Al3AsGaSb3 (Pmm2, orthorhombic), (100) in-plane biaxial strain of +0.75% by SevenNet-l3i5 (machine-learned potential) -> volume per atom 28.9 Å³/atom
CGeSn2 (P63mc, hexagonal), (10-10) in-plane biaxial strain of -3.6% by HSE -> volume per atom 20.9 Å³/atom